Simulation summary

## zinc-blende silicon carbide, Ru substitutional on C (RuC), neutral charge state, defect density 1×10²⁰ cm⁻³
PBEsol (partly with r²SCAN force constants) + T-matrix and Boltzmann transport results
remark: the same calculation in r2SCAN missed its lab check; from a small supercell, whose images affect the defect strongly
mean phonon-defect scattering rate (2 THz): 3.0 ns⁻¹
mean phonon-defect scattering rate (3 THz): 780 ns⁻¹
mean phonon-defect scattering rate (4 THz): 31 ns⁻¹
mean phonon-defect scattering rate (6 THz): 46 ns⁻¹
mean phonon-defect scattering rate (8 THz): 140 ns⁻¹
mean phonon-defect scattering rate (12 THz): 120 ns⁻¹

## zinc-blende GaAs (F-43m), Si on Ga's site, charge +1, no free-carrier scattering, 1e20 defects/cm³
PBEsol (partly with r²SCAN force constants) + T-matrix and Boltzmann transport results
remark: the same calculation in r2SCAN missed its lab check on dopants that give free carriers; the defect's scattering is probably a little low
mean phonon-defect scattering rate (0.5 THz): 0.0071 ns⁻¹
mean phonon-defect scattering rate (1 THz): 0.14 ns⁻¹
mean phonon-defect scattering rate (1.5 THz): 1.5 ns⁻¹
mean phonon-defect scattering rate (2 THz): 11 ns⁻¹
mean phonon-defect scattering rate (3 THz): 46 ns⁻¹
mean phonon-defect scattering rate (4 THz): 3.3 ns⁻¹

## cubic C (carbon) (Fd-3m), Zn interstitial (Zn_{i}), 1E20 defects/cc, defect charge +2, free-carrier scattering off
r²SCAN + T-matrix and Boltzmann transport results
remark: this method missed its lab check on dopants that give free carriers
mean phonon-defect scattering rate (4 THz): 720 ns⁻¹
mean phonon-defect scattering rate (6 THz): 120 ns⁻¹
mean phonon-defect scattering rate (8 THz): 70 ns⁻¹
mean phonon-defect scattering rate (12 THz): 200 ns⁻¹
mean phonon-defect scattering rate (16 THz): 290 ns⁻¹
mean phonon-defect scattering rate (24 THz): 200 ns⁻¹

## silicon-I, substitutional O dopant (OSi), charge state 0, off-center O resembling a vacancy-interstitial pair, defect density 1e20 cm⁻³
r²SCAN + T-matrix and Boltzmann transport results
remark: this method missed its lab check
mean phonon-defect scattering rate (1 THz): 0.90 ns⁻¹
mean phonon-defect scattering rate (1.5 THz): 9.6 ns⁻¹
mean phonon-defect scattering rate (2 THz): 180 ns⁻¹
mean phonon-defect scattering rate (3 THz): 59 ns⁻¹
mean phonon-defect scattering rate (4 THz): 120 ns⁻¹
mean phonon-defect scattering rate (6 THz): 150 ns⁻¹

## sapphire (alumina), Zr substitutional on Al (ZrAl), 1E20 defects/cc, defect charge +1, free-carrier scattering off
PBEsol (partly with r²SCAN force constants) + T-matrix and Boltzmann transport results
remark: the same calculation in r2SCAN missed its lab check on dopants that give free carriers; the defect's scattering is probably a little low
mean phonon-defect scattering rate (2 THz): 1.4 ns⁻¹
mean phonon-defect scattering rate (3 THz): 17 ns⁻¹
mean phonon-defect scattering rate (4 THz): 300 ns⁻¹
mean phonon-defect scattering rate (6 THz): 110 ns⁻¹
mean phonon-defect scattering rate (8 THz): 110 ns⁻¹
mean phonon-defect scattering rate (12 THz): 130 ns⁻¹

## rock-salt magnesium oxide, C substitutional on O (CO), charge state 0, 2 unpaired spins, defect concentration 1e20 cm⁻³
HSE06 (partly with r²SCAN force constants) + T-matrix and Boltzmann transport results
remark: the same calculation in r2SCAN missed its lab check; leaves out scattering by the defect's spin or reorientation; the change in the bonds probably reaches beyond the atoms calculated
mean phonon-defect scattering rate (2 THz): 0.40 ns⁻¹
mean phonon-defect scattering rate (3 THz): 2.2 ns⁻¹
mean phonon-defect scattering rate (4 THz): 7.7 ns⁻¹
mean phonon-defect scattering rate (6 THz): 43 ns⁻¹
mean phonon-defect scattering rate (8 THz): 89 ns⁻¹
mean phonon-defect scattering rate (12 THz): 120 ns⁻¹

## beta-gallium oxide (C2/m), N substitutional on O (NO), 3-fold O site (bonded to 2 tetrahedral Ga), q = -1, without phonon–carrier scattering, defect density 1e20 cm⁻³
PBEsol (partly with r²SCAN force constants) + T-matrix and Boltzmann transport results
remark: the same calculation in r2SCAN missed its lab check on dopants that give free carriers; the defect's scattering is probably a little low
mean phonon-defect scattering rate (1.5 THz): 0.27 ns⁻¹
mean phonon-defect scattering rate (2 THz): 1.5 ns⁻¹
mean phonon-defect scattering rate (3 THz): 4.6 ns⁻¹
mean phonon-defect scattering rate (4 THz): 20 ns⁻¹
mean phonon-defect scattering rate (6 THz): 27 ns⁻¹

## bromellite (beryllium oxide), C substitutional on Be (CBe), 1E20 defects/cm3 of charge -4, C shifted off its lattice site (interstitial-like, adjacent vacancy), phonon scattering by carriers not included
r²SCAN + T-matrix and Boltzmann transport results
remark: this method missed its lab check on dopants that give free carriers; the defect's scattering is probably a little low
mean phonon-defect scattering rate (3 THz): 10 ns⁻¹
mean phonon-defect scattering rate (4 THz): 50 ns⁻¹
mean phonon-defect scattering rate (6 THz): 280 ns⁻¹
mean phonon-defect scattering rate (8 THz): 310 ns⁻¹
mean phonon-defect scattering rate (12 THz): 290 ns⁻¹
mean phonon-defect scattering rate (16 THz): 350 ns⁻¹

## wurtzite zinc oxide (P63mc), Nb substitutional on Zn (NbZn), 1E20 defects/cc, defect charge +3, free-carrier scattering off
HSE06 (partly with r²SCAN force constants) + T-matrix and Boltzmann transport results
remark: the same calculation in r2SCAN missed its lab check on dopants that give free carriers; the defect's scattering is probably a little low; the change in the bonds probably reaches beyond the atoms calculated
mean phonon-defect scattering rate (1.5 THz): 9.9 ns⁻¹
mean phonon-defect scattering rate (2 THz): 43 ns⁻¹
mean phonon-defect scattering rate (3 THz): 120 ns⁻¹
mean phonon-defect scattering rate (4 THz): 110 ns⁻¹

## zinc-blende GeSi, W substitutional on Ge (WGe), ordered configuration, charge state 0, spin S = 2/2, n_def = 1 × 10²⁰ cm⁻³
HSE06 (partly with r²SCAN force constants) + T-matrix and Boltzmann transport results
remark: the same calculation in r2SCAN missed its lab check; leaves out scattering by the defect's spin or reorientation; from a small supercell, whose images affect the defect strongly; the real, disordered material conducts heat much less well
mean phonon-defect scattering rate (0.5 THz): 0.043 ns⁻¹
mean phonon-defect scattering rate (1 THz): 0.85 ns⁻¹
mean phonon-defect scattering rate (1.5 THz): 7.5 ns⁻¹
mean phonon-defect scattering rate (2 THz): 140 ns⁻¹
mean phonon-defect scattering rate (3 THz): 110 ns⁻¹
mean phonon-defect scattering rate (4 THz): 67 ns⁻¹

## wurtzite aluminum nitride (P63mc), Li substitutional on Al (LiAl), 1E20 defects/cc, defect charge -2, free-carrier scattering off
HSE06 (partly with r²SCAN force constants) + T-matrix and Boltzmann transport results
remark: the same calculation in r2SCAN missed its lab check on dopants that give free carriers; the defect's scattering is probably a little low
mean phonon-defect scattering rate (2 THz): 0.32 ns⁻¹
mean phonon-defect scattering rate (3 THz): 1.6 ns⁻¹
mean phonon-defect scattering rate (4 THz): 5.0 ns⁻¹
mean phonon-defect scattering rate (6 THz): 25 ns⁻¹
mean phonon-defect scattering rate (8 THz): 83 ns⁻¹
mean phonon-defect scattering rate (12 THz): 70 ns⁻¹